| formula | symmetry | system | theory | remark | result |
|---|---|---|---|---|---|
| RhCo₂Ni₃Al₆ | Amm2 | Pd_Co defect (site 2 of 2), 1 in 4 | r2SCAN meta-GGA | doubtful | total magnetization of the cell 3.924 Bohr magnetons |
| Ti2RuRh | Fm-3m | neutral Ti vacancy, 32-atom cell, from the pure elements | HSE06 hybrid DFT | doubtful: it includes the strain energy of another functional's geometry | ΔEf 1.8 eV |
| Pb2CdSeTe2 | Imm2 | (100) surface, 8.7 Å film | r2SCAN meta-GGA | - | computed lowest direct band-gap energy E_dir 1.279 eV |
| Ta₃In | P4/mmm | (110) slab, 12.1 Å film | r2SCAN+D3(BJ) | - | work function Φ 4.8 eV |